* Hf<sub>3</sub>UN<sub>4</sub> in Pm-3m: LDA (VWN) calculated bandgap energy 0.00 eV